## NbTa4Mo4 [Imm2]
DFT-PBEsol results
energy of formation: -0.2 eV per atom

## orthorhombic Mg2MnGaN4(0 1 0) slab [No. 31], slab thickness = 11.4 Å
WC results
remark: doubtful
work function: 2.9 eV

## tetragonal MgRu2Sn2(1 0 0) slab [No. 127], slab thickness = 7.4 Å
DFT-r2SCAN results
mean distance to the nearest neighbour: 2.693 Å
distance between the film's outermost nuclei: 6.195 Å
shortest distance between two atoms: 2.643 Å

## monoclinic ordered Sr0.75Ca0.25Ag2 [No. 5]
DFT-r2SCAN results
density of states within about 0.4 eV of the Fermi level: 0.376 states/eV per atom
energy of mixing from CaAg2 and SrAg2 in the Imma structure: 4.442 meV/atom

## tetragonal ordered In0.75Ga0.25Sb [No. 121], point defect Va_In^0 (site 2 of 2), supercell size: 40 atoms
DFT (LDA) results
calculated gap between filled and empty levels: 0.000 eV

## tetragonal Fe2RhAu [No. 139]
DFT-PBEsol results
volume: 13 Å³ per atom

## hexagonal Be2Hf [No. 191]
SCAN+rVV10 results
volume: 13 Å³ per atom

## monoclinic Mg2CdZnO4 [No. 6], point defect Va_O^0 (site 6 of 8), supercell size: 64 atoms
DFT-r2SCAN results
calculated widest gap near the Fermi level: 1.370 eV
calculated gap between filled and empty levels: 1.370 eV